DFT results

When cubic Cs3Sb (Fm-3m) (+2.4% uniaxial strain along [110]) is calculated with PET-OMAD-S (machine-learned potential), the strain energy E<sub>s</sub> is -0.951 meV atom⁻¹ and the uniaxial stress σ (positive in tension) is 0.168 GPa.
When monoclinic HfSSe (#10) (-1% strain applied along the [001] axis) is calculated with PBE+D3(BJ), the strain energy E<sub>s</sub> is 0.953 meV atom⁻¹ and the uniaxial stress σ (positive in tension) is -1.258 GPa.
When monoclinic Ge<sub>2</sub>SiN<sub>4</sub> (#11) (biaxially strained by +0.75% in the (001) plane) is calculated with SevenNet-l3i5 (machine-learned potential), the strain energy E<sub>s</sub> is 1.324 meV atom⁻¹ and the mean biaxial stress (tension positive) is 2.393 GPa.
When Co3NiCu (R3m) (+1.6% uniaxial strain along [0001]) is calculated with SevenNet-0 (machine-learned potential), the strain energy E<sub>s</sub> is 1.873 meV atom⁻¹ and the uniaxial stress σ (positive in tension) is 3.375 GPa.
When Ga4PAs3 (I-42m) (-4.5% biaxial strain in the (001) plane) is calculated with GFN1-xTB (tight binding), the strain energy E<sub>s</sub> is 30.12 meV atom⁻¹ and the mean biaxial stress (tension positive) is -4.872 GPa.
When monoclinic cadmium manganese selenide CdMnSe<sub>2</sub> (#12) (biaxially strained by -1% in the (010) plane) is calculated with PET-OMat-S (machine-learned potential), the strain energy E<sub>s</sub> is 1.247 meV atom⁻¹ and the mean biaxial stress (tension positive) is -0.916 GPa.
When Y6ScInN8 (C2/m) (+2% biaxial strain in the (001) plane) is calculated with PET-OMat-S (machine-learned potential), the strain energy E<sub>s</sub> is 11.54 meV atom⁻¹ and the mean biaxial stress (tension positive) is 6.348 GPa.
We ran DFT (r2SCAN) on CuAu-ordered Ga2SbAs (P-4m2) (+2.25% biaxial strain in the (100) plane, other dimensions held) and found that its strain energy E<sub>s</sub> is 11.57 meV atom⁻¹ and its mean biaxial stress (tension positive) is 2.994 GPa.
When orthorhombic CoCu<sub>3</sub> intermetallic (#65) (uniaxial [100] strain of +3%, laterally clamped) is calculated with MEAM (force field), the strain energy E<sub>s</sub> is 7.523 meV atom⁻¹ and the uniaxial stress σ (positive in tension) is 6.464 GPa.
We ran DFT (PBE) on monoclinic GeSi<sub>5</sub>N<sub>8</sub> (#6) (+1.6% strain applied along the [100] axis) and found that its strain energy E<sub>s</sub> is 2.362 meV atom⁻¹ and its uniaxial stress σ (positive in tension) is 4.498 GPa.
When tetragonal potassium lanthanum titanium oxide KLaTi<sub>2</sub>O<sub>6</sub> (#121) (biaxially strained by -1.5% in the (001) plane) is calculated with PET-OMat-S (machine-learned potential), the strain energy E<sub>s</sub> is 5.266 meV atom⁻¹ and the mean biaxial stress (tension positive) is -4.712 GPa.
When an isolated sheet of molybdenum sulfide MoS<sub>2</sub> (uniaxial strain of +1% parallel to the shortest primitive vector) is calculated with MACE-MPA-0 (machine-learned potential), the strain energy E<sub>s</sub> is 1.324 meV atom⁻¹ and the in-plane uniaxial stress (+ tensile, − compressive) is 1.410 N/m.
When rhombohedral Zn<sub>5</sub>SSe<sub>4</sub> (#160) (biaxially strained by +0.5% in the (0001) plane) is calculated with PET-MAD-S 1.6+D3(BJ) (machine-learned potential), the strain energy E<sub>s</sub> is 0.445 meV atom⁻¹ and the mean biaxial stress (tension positive) is 0.662 GPa.
When orthorhombic Co<sub>2</sub>PAs (#26) (biaxially strained by -1.2% in the (001) plane) is calculated with PET-MAD-S 1.6 (machine-learned potential), the strain energy E<sub>s</sub> is 2.856 meV atom⁻¹ and the mean biaxial stress (tension positive) is -3.168 GPa.
When monoclinic Zn<sub>2</sub>SnGeO<sub>6</sub> (#12) (uniaxial [001] strain of +2%, laterally clamped) is calculated with DFT (PBEsol), the strain energy E<sub>s</sub> is 3.134 meV atom⁻¹ and the uniaxial stress σ (positive in tension) is 4.713 GPa.
We ran DFT (r2SCAN) on MoRu9 (P-6m2) (-1% biaxial strain in the (0001) plane) (remark: doubtful) and found that its strain energy E<sub>s</sub> is 6.058 meV atom⁻¹.
We ran MACE-MPA-0 (machine-learned potential) on cubic FeCoMn<sub>2</sub> intermetallic (#216) (biaxially strained by -2% in the (111) plane) and found that its strain energy E<sub>s</sub> is 9.126 meV atom⁻¹ and its mean biaxial stress (tension positive) is -7.068 GPa.
When NaSnP (P63mc) (+1% biaxial strain in the (10-10) plane) is calculated with PET-OMAD-S (machine-learned potential), the strain energy E<sub>s</sub> is 0.992 meV atom⁻¹ and the mean biaxial stress (tension positive) is 0.622 GPa.
We ran GFN1-xTB (tight binding) on 14H-SiC (biaxially strained by +1.5% in the (10-10) plane) and found that its strain energy E<sub>s</sub> is 6.995 meV atom⁻¹ and its mean biaxial stress (tension positive) is 6.509 GPa.
When a sheet of GeSe (-3% biaxial strain in its plane) is calculated with DFT (PBEsol), the strain energy E<sub>s</sub> is 18.15 meV atom⁻¹ and the average in-plane stress (tensile positive) is -2.673 N/m.
We ran PET-OMat-S (machine-learned potential) on an isolated sheet of Fe<sub>2</sub>PCl (uniaxially strained by +1% along a shortest lattice vector, transverse dimensions unchanged) and found that its strain energy E<sub>s</sub> is 0.360 meV atom⁻¹ and its in-plane uniaxial stress (+ tensile, − compressive) is 0.386 N/m.
We ran PET-OMAD-S (machine-learned potential) on La<sub>2</sub>Zr<sub>2</sub>O<sub>7</sub> pyrochlore (-1.6% strain applied along the [001] axis) and found that its strain energy E<sub>s</sub> is 1.636 meV atom⁻¹ and its uniaxial stress σ (positive in tension) is -2.392 GPa.
When trigonal WMoSSe<sub>3</sub> (#156) (biaxially strained by +3% in the (0001) plane) is calculated with PET-OMat-S+D3(BJ) (machine-learned potential), the strain energy E<sub>s</sub> is 24.19 meV atom⁻¹ and the mean biaxial stress (tension positive) is 6.413 GPa.
When orthorhombic scandium tantalum oxide ScTaO<sub>4</sub> (#65) (biaxially strained by -1% in the (100) plane) is calculated with MACE-MPA-0 (machine-learned potential), the strain energy E<sub>s</sub> is 3.476 meV atom⁻¹ and the mean biaxial stress (tension positive) is -4.692 GPa.